Simulation summary

PBEsol, at 300 K with vibrations predicts that Hf4Al3 in P6/mmm has an atomic volume at 300 K with phonon contributions (PBEsol) of 18.86 A^3/atom. DFT-HSE06 gives As2 Bi1 O8 Y1 in No. 119 a formation energy of -1.9 eV atom⁻¹. phonons alone in PBEsol, at 300 K predicts that palladium mercury phosphide (Pd5HgP) in No. 123 has an electron mean free path at 300 K of 14.2 nm. DFT-r2SCAN gives Mn2Fe3B4 in Immm a formation energy of -0.3 eV atom⁻¹. r2SCAN+rVV10 gives yttrium tin arsenide (YSnAs2) in No. 123 a magnetization M of 0.0 μB per atom. DFT-r2SCAN predicts that osmium rhenium oxide (OsReO6) in No. 225 has a mean atomic volume of 13 A^3/atom. DFT-r2SCAN predicts that Ti5AlC3H in No. 160 has an Allen–Dynes logarithmic average frequency of 36.4 meV, a defect-free London length λ_L with the r2SCAN functional of 72 nm, a ξ_clean (r²SCAN) of 3346 nm and a r2SCAN-calculated λ × mean-squared phonon energy of 838 meV². r2SCAN+rVV10 gives CsCl-type LaHg in Pm-3m a ρ of 9.73 g/cm3, an E_compound − E_competing phases of -36 meV atom⁻¹, a cohesion energy of 3.08 eV atom⁻¹ and a N(E_F) of 1.02 per eV per atom.